Calculations on Al₅FeMg in P4/mmm with r2SCAN, with independent particles yield a k_film(193 nm) of 2.27 and a real part of the film's complex refractive index at 193 nm of 0.54.
Calculations on Zr5CuIn3 in P-62m with r2SCAN, with independent particles yield a k_film(193 nm) of 2.36, a real part of the film's complex refractive index at 193 nm of 2.07 and a thickness needed to block 193 nm light to OD 3 of 44 nm.
Calculations on AlGa₃Ca₃ in Imm2 with r2SCAN, with independent particles yield a k_film(193 nm) of 1.87 and a real part of the film's complex refractive index at 193 nm of 0.96.
With r2SCAN+U with the gap of HSE06, with independent particles, we obtain for V₁₃CaO₁₈ in P1 a k_film(193 nm) of 0.44 and a real part of the film's complex refractive index at 193 nm of 2.18.
With r2SCAN with the gap of HSE06, with independent particles, we obtain for potassium hexafluoroosmate(V) in R3̄ a k_film(193 nm) of 0.33 and a real part of the film's complex refractive index at 193 nm of 2.44.
Calculations on InBaAs in Pnma with r2SCAN+rVV10, with independent particles yield a k_film(193 nm) of 1.86 and a real part of the film's complex refractive index at 193 nm of 1.11.
With r2SCAN, with independent particles, we obtain for Ti3Zn2O in P4132 a k_film(193 nm) of 1.78 and a real part of the film's complex refractive index at 193 nm of 1.18.
With r2SCAN+rVV10 with the gap of HSE06, with independent particles, we obtain for AlGa₃P₄ in P4̄3m a k_film(193 nm) of 3.01 and a real part of the film's complex refractive index at 193 nm of 2.12.
Calculations on BiSb₃Te₆ in R3m with r2SCAN with the gap of HSE06, with independent particles yield a k_film(193 nm) of 1.25 and a real part of the film's complex refractive index at 193 nm of 1.31.
Calculations on Ag4ZnIn in C2/m with r2SCAN, with independent particles yield a k_film(193 nm) of 1.23, a real part of the film's complex refractive index at 193 nm of 0.96 and a thickness needed to block 193 nm light to OD 3 of 92 nm.
Calculations on Ruddlesden-Popper Ba2ZrO4 in I4/mmm with r2SCAN with the gap of HSE06, with independent particles yield a k_film(193 nm) of 0.65 and a real part of the film's complex refractive index at 193 nm of 2.77.
Calculations on BiGa₂As in I4̄2d with r2SCAN+rVV10, with independent particles yield a k_film(193 nm) of 2.38 and a real part of the film's complex refractive index at 193 nm of 0.99.